## Cs2Cd3PbBi4 [P-4m2]
r2SCAN results
enthalpy of formation: -0.28 eV/atom